K2AuCuSe2 (C2/m), +1.5% biaxial strain in the (010) plane by HSE => distance from potassium to the furthest atom in its first coordination sphere 3.670 Å, strain component in the direction normal to (010) -0.925 %
RbKOsO2F4 (#8), at 16 GPa by HSE => distance from potassium to the furthest atom in its first coordination sphere 2.911 Å, volumetric strain -24.22 %
K2CdSiTe4 (#42) by HSE => distance from potassium to the furthest atom in its first coordination sphere 4.342 Å
K2NbCl2Br4 (#12), at 0.5 GPa by r²SCAN => distance from potassium to the furthest atom in its first coordination sphere 3.694 Å, volumetric strain -2.977 %
KFeSe2 (C2/c), +1.5% biaxial strain in the (001) plane by r²SCAN => distance from potassium to the furthest atom in its first coordination sphere 3.634 Å, strain component in the direction normal to (001) -0.499 %
KLiZn3O4 (Cm), +1% biaxial strain in the (001) plane by r²SCAN => distance from potassium to the furthest atom in its first coordination sphere 3.014 Å, strain component in the direction normal to (001) -1.105 %
Rb3KCu2Sb2 (#6), -1.2% uniaxial strain along [100] by r²SCAN => distance from potassium to the furthest atom in its first coordination sphere 4.583 Å, mean lateral strain ε_lat 0.505 %
KNaTa2O6 (#38), +4.5% biaxial strain in the (001) plane by GGA-PBEsol => distance from potassium to the furthest atom in its first coordination sphere 2.933 Å, strain component in the direction normal to (001) -3.043 %
KPH (P1) by GGA-PBEsol => distance from potassium to the furthest atom in its first coordination sphere 2.703 Å
K2Ti4O9 (#12), +2.4% uniaxial strain along [010] by HSE => distance from potassium to the furthest atom in its first coordination sphere 3.562 Å, mean lateral strain ε_lat -0.746 %